Experiment gives RuSe2 (pyrite, Pa-3) a density of 8.25 g/cm³. Calculations on RuSe$_2$ (ruthenium diselenide) [#12] with r2SCAN+D3(BJ) yield a lattice parameter along the a axis of 12.62 Å, a cell parameter along the b axis of 3.583 Å, a unit cell dimension c of 5.748 Å, a crystal density of 7.099 g/cm3, a mean distance to the closest neighbouring atom of 2.404 Å and a lattice angle β of the conventional cell of 111.2 deg.
In the lab, CdTe (cubic, F-43m) at ambient pressure shows a = 6.481 Å and a density of 5.86 g/cm³. With r2SCAN meta-GGA, we obtain for cubic cadmium(II) telluride (at 3 GPa) a lattice parameter along the a axis of 6.421 Å, a crystal density of 6.023 g/cm3, a mean distance to the closest neighbouring atom of 2.780 Å, a smallest first-neighbour distance of tellurium of 2.780 Å, a largest Te–ligand distance in the first coordination shell of 2.780 Å and a ΔV/V$_0$ of -6.157 %.
With HSE06 hybrid DFT, we obtain for LaAlSe$_2$ [#6] a lattice parameter along the a axis of 4.252 Å, a cell parameter along the b axis of 4.159 Å, a unit cell dimension c of 5.914 Å, a crystal density of 5.458 g/cm3, a mean distance to the closest neighbouring atom of 2.636 Å and a ⟨d$_{NN}$⟩ for Se of 2.512 Å.
With r2SCAN+D3(BJ), we obtain for Sn$_3$S$_2$Se$_4$ [#156] a lattice parameter along the a axis of 3.771 Å, a unit cell dimension c of 18.40 Å, a crystal density of 5.394 g/cm3, a mean distance to the closest neighbouring atom of 2.655 Å, a smallest first-neighbour distance of tin of 2.607 Å and a largest Sn–ligand distance in the first coordination shell of 2.698 Å.
Calculations on Lu10CuAu [I4/mmm] (+2.4% uniaxial strain along [001]) with r2SCAN meta-GGA yield a lattice parameter along the a axis of 4.796 Å, a unit cell dimension c of 28.01 Å, a crystal density of 10.36 g/cm3, a mean distance to the closest neighbouring atom of 3.182 Å, a smallest first-neighbour distance of gold of 2.974 Å and a largest Au–ligand distance in the first coordination shell of 2.974 Å.
Calculations on TiSnO$_4$ [#109] with r2SCAN meta-GGA yield a lattice parameter along the a axis of 6.617 Å, a unit cell dimension c of 6.177 Å, a crystal density of 5.662 g/cm3 and a mean distance to the closest neighbouring atom of 1.970 Å.
With r2SCAN meta-GGA, we obtain for YRhSi [#129] a lattice parameter along the a axis of 4.056 Å, a unit cell dimension c of 6.843 Å, a crystal density of 6.488 g/cm3, a mean distance to the closest neighbouring atom of 2.633 Å and an average distance between Si and its 4 nearest neighbours of 2.451 Å.
Calculations on AlB$_2$N$_3$ [#119] with r2SCAN meta-GGA yield a lattice parameter along the a axis of 2.713 Å, a unit cell dimension c of 11.89 Å, a crystal density of 3.440 g/cm3, a mean distance to the closest neighbouring atom of 1.649 Å, a smallest first-neighbour distance of boron of 1.613 Å and a largest B–ligand distance in the first coordination shell of 1.620 Å.
With r2SCAN meta-GGA, we obtain for SrLaAgSe$_3$ [#12] a lattice parameter along the a axis of 18.82 Å, a cell parameter along the b axis of 4.255 Å, a unit cell dimension c of 8.712 Å, a crystal density of 5.607 g/cm3, a mean distance to the closest neighbouring atom of 2.892 Å and a lattice angle β of the conventional cell of 104.1 deg.
With r2SCAN meta-GGA, we obtain for In3GaPSb3 [R3m] a lattice parameter along the a axis of 4.446 Å, a unit cell dimension c of 43.71 Å, a crystal density of 5.395 g/cm3, a mean distance to the closest neighbouring atom of 2.669 Å, a smallest first-neighbour distance of gallium of 2.652 Å and a largest Ga–ligand distance in the first coordination shell of 2.701 Å.
With r2SCAN meta-GGA, we obtain for NbMoPd [#129] (-2% biaxial strain in the (001) plane) a lattice parameter along the a axis of 3.175 Å, a unit cell dimension c of 9.481 Å, a crystal density of 10.26 g/cm3, a mean distance to the closest neighbouring atom of 2.683 Å, a smallest first-neighbour distance of palladium of 2.674 Å and a largest Pd–ligand distance in the first coordination shell of 3.175 Å.
Calculations on CdHg$_3$Te$_4$ [#160] (at 1.5 GPa) with r2SCAN meta-GGA yield a lattice parameter along the a axis of 4.597 Å, a unit cell dimension c of 44.94 Å, a crystal density of 7.419 g/cm3, a mean distance to the closest neighbouring atom of 2.811 Å, a smallest first-neighbour distance of cadmium of 2.807 Å and a largest Cd–ligand distance in the first coordination shell of 2.810 Å.